Calculated properties

compound & space group & system & method & average distance from each atom to its closest neighbor [Å] & d$_{min}$(C–first shell) [Å] & first-shell C bond distance (max.) [Å] \\
\hline
SiC & Amm2 & +3% biaxial strain in the (001) plane, other dimensions held & DFT-PBEsol & 1.820 & 1.667 & 1.925 \\